First-principles data

When NbRu3TaW (space group Pm) is calculated with DFT (PBEsol), the bulk resistivity at room temperature is 28 μΩ cm. We ran DFT (r2SCAN) on HfPdTiW (space group P4mm) (in the HfTiNbPd lattice) and found that its bulk resistivity at room temperature is 20 μΩ cm. When VPd2Au (space group P4/mmm) is calculated with DFT (PBEsol), the bulk resistivity at room temperature is 13 μΩ cm. When ScRh2Cu (space group P4/mmm) is calculated with DFT (r2SCAN), the bulk resistivity at room temperature is 27 μΩ cm. We ran DFT (r2SCAN) on Ni2ZnGe (space group Fm-3m) and found that its bulk resistivity at room temperature is 15 μΩ cm. When Zr3NbN4 (space group Pmm2) is calculated with DFT (PBEsol), the bulk resistivity at room temperature is 21 μΩ cm. We ran DFT (PBEsol) on GeNiSn (space group F-43m) and found that its bulk resistivity at room temperature is 12 μΩ cm. When MoSi4V (space group C2/m) is calculated with DFT (r2SCAN), the bulk resistivity at room temperature is 18 μΩ cm.